Computed values

| crystal | system | functional | remark | shortest bond from adsorbate O to surface Hf [Å] | shortest bond from adsorbate C to surface O [Å] | largest change in C-O bond length on adsorption [Å] | largest change in C-C bond length on adsorption [Å] | largest change in O-H bond length on adsorption [Å] |
|---|---|---|---|---|---|---|---|---|
| acetylacetone (enol) adsorbed on hydroxylated monoclinic HfO2(-111), with 2.3 terminal OH and 2.3 bridging OH per nm² | coverage 0.76 per nm², intact | r2SCAN+rVV10 | at best metastable, as a reacted form is lower in r2SCAN+rVV10; a bond of the surface opens | 2.09 | 1.40 | 0.169 | 0.137 | -0.048 |